crystal & case & functional & remark & quadrupole coupling C_Q of ¹⁷O [MHz] \\
\hline
InGaZnO4 in the amorphous state & O atom (bonded to 1 In, 2 Ga and 1 Zn; 3.18 Å from the defect) at an O vacancy (charge 0; the missing O was bonded to 1 In and 3 Zn; nearest metals Zn at 1.7 Å, Zn at 1.9 Å, In at 2.0 Å, Zn at 2.5 Å and Ga at 3.5 Å) & HSE06 on r2SCAN geometries & such values missed their lab check; a learned potential made the glass; it may ionize in a larger cell & 1.66 \\